DFT results

Sc2MgSiO6 (No. 187)
functional: HSE06
ρ: 3.696 g/cc
nearest-neighbor distance averaged over all atoms: 1.871 angstrom
lattice parameter along the a axis: 3.331 angstrom
c-axis length: 11.14 angstrom
mean distance between the silicon site and the 5 closest atoms: 1.806 angstrom

Ba4SbTe2I (No. 67)
functional: HSE06
ρ: 4.929 g/cc
nearest-neighbor distance averaged over all atoms: 3.478 angstrom
lattice parameter along the a axis: 10.03 angstrom
lattice parameter b: 14.07 angstrom
c-axis length: 10.06 angstrom

NaCs2P (No. 194)
functional: PBEsol
ρ: 3.506 g/cc
nearest-neighbor distance averaged over all atoms: 3.290 angstrom
lattice parameter along the a axis: 5.198 angstrom
mean distance between the cesium site and the 11 closest atoms: 3.796 angstrom

silver gallium sulfide (No. 166)
functional: r2SCAN
ρ: 4.920 g/cc
nearest-neighbor distance averaged over all atoms: 2.378 angstrom
lattice parameter along the a axis: 3.586 angstrom
c-axis length: 21.97 angstrom
mean distance between the sulfur site and the 4 closest atoms: 2.425 angstrom
experiment: AgGaS2 (chalcopyrite, I-42d): density 4.72 g/cm³ (X-ray)

Ti3Ta5 (No. 229)
functional: r2SCAN
ρ: 12.38 g/cc
nearest-neighbor distance averaged over all atoms: 2.837 angstrom
lattice parameter along the a axis: 6.553 angstrom
mean distance between the titanium site and the 8 closest atoms: 2.837 angstrom

NbZr4N4 (No. 87)
functional: r2SCAN
ρ: 7.288 g/cc
nearest-neighbor distance averaged over all atoms: 2.222 angstrom
lattice parameter along the a axis: 7.113 angstrom
c-axis length: 4.628 angstrom
mean distance between the zirconium site and the 5 closest atoms: 2.273 angstrom

ordered In0.5Al1.5NSb (No. 35)
functional: PBEsol
ρ: 5.005 g/cc
nearest-neighbor distance averaged over all atoms: 2.175 angstrom
lattice parameter along the a axis: 6.317 angstrom
lattice parameter b: 8.426 angstrom
c-axis length: 5.824 angstrom
mean distance between the antimony site and the 4 closest atoms: 2.826 angstrom

In5SiS4 (No. 87)
functional: PBEsol
ρ: 5.655 g/cc
nearest-neighbor distance averaged over all atoms: 2.720 angstrom
lattice parameter along the a axis: 8.811 angstrom
c-axis length: 5.526 angstrom
mean distance between the indium site and the 6 closest atoms: 2.781 angstrom

Ni4PtWSi6 (No. 99)
functional: PBEsol
ρ: 8.751 g/cc
nearest-neighbor distance averaged over all atoms: 2.359 angstrom
lattice parameter along the a axis: 3.178 angstrom
c-axis length: 14.69 angstrom
mean distance between the tungsten site and the 6 closest atoms: 2.511 angstrom

Mo2Si (No. 162)
functional: r2SCAN
ρ: 6.903 g/cc
nearest-neighbor distance averaged over all atoms: 2.409 angstrom
lattice parameter along the a axis: 5.869 angstrom
c-axis length: 5.322 angstrom
mean distance between the silicon site and the 6 closest atoms: 2.474 angstrom

ordered Zr0.5Ti0.5Se2 (No. 10)
functional: r²SCAN+D3(BJ)
ρ: 5.320 g/cc
nearest-neighbor distance averaged over all atoms: 2.590 angstrom
lattice parameter along the a axis: 6.083 angstrom
lattice parameter b: 3.670 angstrom
c-axis length: 6.361 angstrom
conventional unit-cell parameter β: 90.05 deg

SnZn3O (No. 221)
functional: PBEsol
ρ: 7.068 g/cc
nearest-neighbor distance averaged over all atoms: 2.311 angstrom
lattice parameter along the a axis: 4.268 angstrom
mean distance between the zinc site and the 2 closest atoms: 2.134 angstrom

V3GaC (Pm-3m)
functional: r2SCAN
ρ: 6.184 g/cc
nearest-neighbor distance averaged over all atoms: 2.154 angstrom
lattice parameter along the a axis: 3.979 angstrom
mean distance between the vanadium site and the 2 closest atoms: 1.989 angstrom

CuMgNa2F6 (No. 146)
functional: r2SCAN
ρ: 3.516 g/cc
nearest-neighbor distance averaged over all atoms: 2.034 angstrom
lattice parameter along the a axis: 5.335 angstrom
c-axis length: 28.49 angstrom
mean distance between the copper site and the 6 closest atoms: 2.038 angstrom

ordered Sc0.2Al0.4Ga0.4N (No. 44)
functional: PBEsol
ρ: 4.436 g/cc
nearest-neighbor distance averaged over all atoms: 1.938 angstrom
lattice parameter along the a axis: 3.195 angstrom
lattice parameter b: 3.196 angstrom
c-axis length: 22.61 angstrom
mean distance between the aluminum site and the 4 closest atoms: 1.909 angstrom

Lu2PN2 (No. 139)
functional: PBEsol
ρ: 8.942 g/cc
nearest-neighbor distance averaged over all atoms: 2.377 angstrom
lattice parameter along the a axis: 3.449 angstrom
c-axis length: 12.76 angstrom
mean distance between the lutetium site and the 4 closest atoms: 2.212 angstrom

lead sulfide (No. 160)
functional: r2SCAN
ρ: 6.237 g/cc
nearest-neighbor distance averaged over all atoms: 2.797 angstrom
lattice parameter along the a axis: 4.997 angstrom
c-axis length: 26.51 angstrom
mean distance between the lead site and the 4 closest atoms: 2.868 angstrom
experiment: PbS (rock salt, Fm-3m): density 7.6 g/cm³ (300 K)

Ga2Y2Si2N (No. 139)
functional: r2SCAN
ρ: 5.012 g/cc
nearest-neighbor distance averaged over all atoms: 2.355 angstrom
lattice parameter along the a axis: 4.241 angstrom
c-axis length: 14.27 angstrom
mean distance between the silicon site and the 9 closest atoms: 2.926 angstrom

Au2Ru3Sc6 (No. 71)
functional: r2SCAN
ρ: 7.901 g/cc
nearest-neighbor distance averaged over all atoms: 2.784 angstrom
lattice parameter along the a axis: 4.605 angstrom
lattice parameter b: 6.427 angstrom
c-axis length: 13.73 angstrom
mean distance between the gold site and the 14 closest atoms: 3.005 angstrom

Ti3Y5N8 (No. 166)
functional: r2SCAN
ρ: 5.838 g/cc
nearest-neighbor distance averaged over all atoms: 2.266 angstrom
lattice parameter along the a axis: 6.541 angstrom
c-axis length: 16.13 angstrom
mean distance between the titanium site and the 6 closest atoms: 2.220 angstrom

zinc thioaluminate (No. 164)
functional: HSE06+D3
ρ: 2.897 g/cc
nearest-neighbor distance averaged over all atoms: 2.259 angstrom
lattice parameter along the a axis: 3.656 angstrom
c-axis length: 24.52 angstrom
mean first-shell distance ⟨R⟩ for the Al site: 2.394 angstrom
experiment: ZnAl2S4 (P63mc): density 2.6 g/cm³

ZnAl4As4Te (R3m)
functional: HSE06
ρ: 4.155 g/cc
nearest-neighbor distance averaged over all atoms: 2.477 angstrom
lattice parameter along the a axis: 4.068 angstrom
c-axis length: 50.24 angstrom
mean distance between the tellurium site and the 4 closest atoms: 2.617 angstrom

W3TiS4Se4 (No. 156)
functional: r²SCAN+D3(BJ)
ρ: 7.402 g/cc
nearest-neighbor distance averaged over all atoms: 2.451 angstrom
lattice parameter along the a axis: 3.267 angstrom
c-axis length: 25.32 angstrom
mean distance between the tungsten site and the 6 closest atoms: 2.474 angstrom

ordered PbS0.4Se0.2Te0.4 (No. 107)
functional: r2SCAN
ρ: 7.607 g/cc
nearest-neighbor distance averaged over all atoms: 2.931 angstrom
lattice parameter along the a axis: 4.421 angstrom
c-axis length: 32.03 angstrom
mean first-shell distance ⟨R⟩ for the Pb site: 3.095 angstrom

AlAu3Sr2Si4 (No. 115)
functional: r2SCAN
ρ: 7.598 g/cc
nearest-neighbor distance averaged over all atoms: 2.694 angstrom
lattice parameter along the a axis: 4.289 angstrom
c-axis length: 10.76 angstrom
mean first-shell distance ⟨R⟩ for the Si site: 2.572 angstrom

H3PSe4 (Cm)
functional: r²SCAN+D3(BJ)
ρ: 3.212 g/cc
nearest-neighbor distance averaged over all atoms: 1.658 angstrom
c-axis length: 5.579 angstrom
conventional unit-cell parameter β: 120.6 deg
mean first-shell distance ⟨R⟩ for the Se site: 1.658 angstrom

Ni3Co3PdMn (No. 38)
functional: PBEsol
ρ: 9.518 g/cc
nearest-neighbor distance averaged over all atoms: 2.466 angstrom
lattice parameter along the a axis: 3.558 angstrom
lattice parameter b: 6.978 angstrom
c-axis length: 7.226 angstrom
mean distance between the palladium site and the 12 closest atoms: 2.522 angstrom

Hf2ZrSnSe8 (C2/m)
functional: rev-vdW-DF2
ρ: 6.368 g/cc
nearest-neighbor distance averaged over all atoms: 2.688 angstrom
lattice parameter along the a axis: 13.14 angstrom
lattice parameter b: 7.574 angstrom
c-axis length: 7.651 angstrom
conventional unit-cell parameter β: 124.8 deg

Zr7PtSi8 (Cm)
functional: r2SCAN
ρ: 6.241 g/cc
nearest-neighbor distance averaged over all atoms: 2.554 angstrom
lattice parameter along the a axis: 10.64 angstrom
lattice parameter b: 7.505 angstrom
c-axis length: 7.059 angstrom
conventional unit-cell parameter β: 92.00 deg

Pb2Sc2Mg (No. 127)
functional: r2SCAN
ρ: 7.174 g/cc
nearest-neighbor distance averaged over all atoms: 2.942 angstrom
lattice parameter along the a axis: 7.574 angstrom
c-axis length: 4.266 angstrom
mean distance between the lead site and the 9 closest atoms: 3.049 angstrom

GaAuZr (No. 194)
functional: r2SCAN
ρ: 10.91 g/cc
nearest-neighbor distance averaged over all atoms: 2.725 angstrom
lattice parameter along the a axis: 4.462 angstrom
c-axis length: 6.320 angstrom
mean distance between the gold site and the 3 closest atoms: 2.576 angstrom

SnRaH6 (No. 148)
functional: HSE06
ρ: 5.374 g/cc
nearest-neighbor distance averaged over all atoms: 1.976 angstrom
lattice parameter along the a axis: 7.254 angstrom
c-axis length: 7.134 angstrom
mean first-shell distance ⟨R⟩ for the H site: 1.859 angstrom